zinc blende GaN co-doped with 8.33% Be and 8.33% Sn on the cation sites, stress-free, one quasi-random Ga40Be4Sn4N48 cell / PBEsol (remark: not checked against measurements) / unit-cell parameter a: 4.493 Å
Ba/Ta co-substituted Pca2₁ HfO2 (Ba on 3.12% of cation sites, Ta on 6.25% of cation sites), stress-free, one quasi-random Hf29Ta2BaO64 cell / LDA (remark: not checked against measurements) / unit-cell parameter a: 5.198 Å / unit-cell dimension along the b axis: 4.997 Å / c-axis lattice constant: 5.017 Å
calcium-doped ZnO, hexagonal BN-like polymorph with planarity enforced, 8.33% cation-site doping, clamped to the wurtzite phase's (0001) plane at +2% biaxial strain, one quasi-random Zn44Ca4O48 cell / r2SCAN (remark: not checked against measurements) / unit-cell parameter a: 3.347 Å / c-axis lattice constant: 4.733 Å
Y/P co-substituted Pca2₁ Hf0.5Zr0.5O2 (Y on 6.25% of cation sites, P on 6.25% of cation sites), stress-free, one quasi-random Hf14Zr14Y2P2O64 cell / HSE06 (remark: not checked against measurements) / unit-cell parameter a: 5.306 Å / unit-cell dimension along the b axis: 5.061 Å / c-axis lattice constant: 5.099 Å
perovskite CaTiO3 with 1 La and 1 Li both substituting for Ca per 8 formula units, lowest arrangement found, stress-free, space group Pm, pseudocubic axes a ≤ b ≤ c / r2SCAN+rVV10 (remark: not checked against measurements) / cell parameter a: 3.808 Å / length of lattice vector b: 3.809 Å / c lattice parameter: 3.838 Å / formula-unit volume: 55.66 Å3
zinc blende AlN co-doped with 37.5% Mg and 12.5% W on the cation sites, stress-free, one quasi-random Al24Mg18W6N48 cell / PBEsol (remark: not checked against measurements) / unit-cell parameter a: 4.550 Å
polar orthorhombic (Pca21) Hf0.5Zr0.5O2 with Se on 6.25% of the anion sites, stress-free, one quasi-random Hf16Zr16O60Se4 cell / r2SCAN+rVV10 (remark: not checked against measurements) / unit-cell parameter a: 5.308 Å / unit-cell dimension along the b axis: 5.163 Å / c-axis lattice constant: 5.106 Å
rutile-type TiO2 with 4 substitutional Sb and 1 vacancy, both on the Ti sublattice, per 12 formula units, lowest arrangement found, stress-free, space group Pmm2, the ideal rutile cell's axes a ≤ b / r2SCAN+rVV10 (remark: not checked against measurements; the rutile cell can't hold a distortion that may lower it) / cell parameter a: 4.620 Å / length of lattice vector b: 4.620 Å / c lattice parameter: 3.021 Å / formula-unit volume: 32.23 Å3 / maximum deviation of the cell angles from 90°: 0.2 degrees